Simulation summary

## Fe4Co3Pt [P4/mmm, tetragonal]
GGA-PBEsol results
density: 10.56 g/cm³
mean distance to the nearest neighbour: 2.452 Å
lattice constant a: 2.747 Å
lattice constant c: 12.39 Å
mean distance from the Pt site to its 8 nearest neighbours: 2.663 Å

## InTeI [P21/c, monoclinic]
optB88-vdW results
calculated band gap: 0.8 eV

## TiWSi4 [Amm2]
GGA-PBE results
volume: 14 Å³ per atom

## GeSi14C [P3m1, trigonal], +0.8% uniaxial strain parallel to [11-20]
GFN1-xTB (tight binding) results
remark: doubtful: the cells may differ in a second way, such as a distortion that only some of them made, so their differences needn't come from the stated change
energy relative to the unstrained cell: -0.280 meV/atom
uniaxial stress, positive in tension: 0.498 GPa

## VNI [Cmmm, orthorhombic], under 6 GPa
LAK results
calculated band gap: 0.0 eV

## Ni3PdGeSi3 [Pm, monoclinic]
GGA-PBEsol results
density of states within about 0.2 eV of the Fermi level: 0.278 states/eV per atom

## Pt2Ge3 [P-3m1, trigonal]
GGA-PBEsol results
calculated band gap: 0.0 eV

## InAlSb2 [Pmn21, orthorhombic]
HSE06@PBE results
calculated band gap: 1.1 eV

## TaVN2 [P-6, hexagonal], (0001) biaxial strain, ε = +1%
GGA-PBE results
strain normal to the (0001) plane: -0.423 %

## Ga2InN3 [C2/m, monoclinic]
SevenNet-0 (machine-learned potential) results
energy of formation: 0.1 eV per atom

## LuTaO4 [Pnc2, orthorhombic]
GGA-PBEsol results
remark: without LO-TO splitting
top optical phonon: 820 cm⁻¹

## CrNi3Tl2Se4 [P-4m2], -1% uniaxial strain along [001]
SevenNet-0 (machine-learned potential) results
remark: doubtful: it relaxed to a cell whose proportions differ from the given one's by over 8%
volume: 20 Å³ per atom

## MgLi5P [P4/mmm, tetragonal]
GGA-PBE results
remark: doubtful: it includes the strain energy of another functional's geometry
energy of formation: -0.3 eV per atom

## Sr2ZrRuO6 [P4/mbm, tetragonal], +1% uniaxial strain parallel to [110]
optB88-vdW results
density of states within about 0.4 eV of the Fermi level: 0.434 states/eV per atom
energy relative to the unstrained cell: 0.778 meV/atom
uniaxial stress, positive in tension: 1.921 GPa

## CdSnO3 [C2/m, monoclinic]
MACE-MPA-0 (machine-learned potential) results
lowest optical phonon at the zone centre (negative if imaginary): -76.62 cm⁻¹

## W2MoO9 [Cmmm, orthorhombic], -2.25% uniaxial strain parallel to [010]
PET-OMAD-S (machine-learned potential) results
volume: 15 Å³ per atom